First-principles data

* Cr2FeIr (Pmmm, No. 47): r2SCAN+SOC magnetic anisotropy constant 10.8 MJ/m³, magnetic anisotropy energy 1.2 meV per magnetic atom, magnetic anisotropy field 39 T, magnetic hardness parameter 5.37, bound on the energy product 94 kJ/m³, spin magnetisation 0.69 T
* K2PaUS6 (P4/mmm, No. 123): r2SCAN+rVV10 volume 28.1 Å³/atom
* Ba2PdAu3Ge4 (P-4m2, No. 115): r2SCAN meta-GGA absorption of a small sphere in water (400 to 700 nm) 24 μm²/μm³, absorption of a small sphere in water (700 to 1350 nm) 6.2 μm²/μm³
* AgAu4Sn (C2/m, No. 12): r2SCAN meta-GGA elastic constant (C44) 17.2 GPa, elastic constant (C55) 12.9 GPa, elastic constant (C66) 21.7 GPa, elastic constant (C15) 5.6 GPa, elastic constant (C25) -1.2 GPa, elastic constant (C35) -10.3 GPa
* ZnNiF5 (C2/c): r2SCAN+U hole mass (along b) 4.6 m_e, hole mass (at 14° from the normal to the ab plane) 6.3 m_e, hole mass (at 14° from a) 15 m_e
* HgBeSe2 (P-4m2): r2SCAN meta-GGA distance to the next valence band 0.00 eV
* Sr2TiIrO6 (Fm-3m, No. 225): r2SCAN meta-GGA volume 12.1 Å³/atom
* Pd8AlSb2 (Immm): r2SCAN meta-GGA energy of formation -0.51 eV/atom